DFT results

Task: estimate the HSE06 result for B substituting for C (6-fold site) in Al8C3N4 (R-3m) (1 in 9).
Answer: DOS within ~0.4 eV of E_F 0.058 states/eV per atom